{"formula": "amorphous Ga-Zn oxide (Ga:Zn = 1:2)", "case": "Zn atom (bonded to 4 O; 3.36 Å from the defect) at an O vacancy (charge +2; the missing O was bonded to 2 Ga and 2 Zn; nearest metals Zn at 2.1 Å, Ga at 2.2 Å, Ga at 2.5 Å, Zn at 2.6 Å and Zn at 3.1 Å)", "xc": "LAK on r2SCAN geometries", "remark": "such values missed their lab check; a learned potential made the glass; includes a lasting rearrangement of the glass", "C_Q (e²qQ/h) of ⁶⁷Zn [MHz]": 33.6}
{"formula": "amorphous 1:3:6 indium-gallium-zinc oxide", "case": "Zn atom (bonded to 5 O; 2.47 Å from the defect) at interstitial H (charge +1; as a hydroxyl; nearest metals Zn at 2.4 Å, Zn at 2.4 Å, Zn at 2.5 Å, In at 2.8 Å and Ga at 2.8 Å)", "xc": "HSE06 on r2SCAN geometries", "remark": "such values missed their lab check; a learned potential made the glass; includes a lasting rearrangement of the glass", "C_Q (e²qQ/h) of ⁶⁷Zn [MHz]": 21.7}
{"formula": "amorphous InZnO_x (In/Zn = 1/5)", "case": "Zn atom (bonded to 4 O; 3.62 Å from the defect) at interstitial H (charge -1; as a hydroxyl; nearest metals Zn at 2.5 Å, Zn at 2.5 Å, Zn at 2.6 Å, Zn at 2.7 Å and In at 2.9 Å)", "xc": "r2SCAN", "remark": "such values missed their lab check; a learned potential made the glass; it may ionize in a larger cell; metals trap two of the electrons, and in HSE06 such forms are almost never as stable as charge +1; includes a lasting rearrangement of the glass", "C_Q (e²qQ/h) of ⁶⁷Zn [MHz]": 24.2, "η_Q": 0.23}
{"formula": "amorphous GaZnO_x (Ga/Zn = 1/1)", "case": "Zn atom (bonded to 4 O; 3.63 Å from the defect) at an O vacancy holding two H (charge 0; as two H on metals; the missing O was bonded to 2 Ga and 1 Zn; nearest metals Ga at 1.7 Å, Ga at 2.9 Å, Ga at 3.1 Å, Zn at 3.6 Å and Ga at 3.7 Å)", "xc": "HSE06 on r2SCAN geometries", "remark": "such values missed their lab check; a learned potential made the glass; includes a lasting rearrangement of the glass", "C_Q (e²qQ/h) of ⁶⁷Zn [MHz]": 23.8}